{"formula": "α-cristobalite SiO2(101) with 4.9 single silanols per nm²", "case": "band of the Si-O stretch of OH bonded to Si (mixed with the motion of the slab's own bonds; the higher in wavenumber of 2 such; one mode per cell) at the reacting site after the step O-H* + SiMe2(NMe2)2 → O-SiMe2(NMe2)* + HNMe2, 1.6 nm² cell", "xc": "DFT (PBEsol)", "remark": "the product may have lower forms", "mean length of the stretching bonds [Å]": 1.624}
{"formula": "hydroxyl-terminated monoclinic ZrO₂(1̄11) with 2.3 terminal and 2.3 bridged OH per nm² plus 2.3 coadsorbed H₂O per nm²", "case": "band of the O-H stretch of hydrogen-bonded OH2 bonded to Zr (3 modes per cell), 1.3 nm² supercell", "xc": "rev-vdW-DF2", "mean length of the stretching bonds [Å]": 1.022}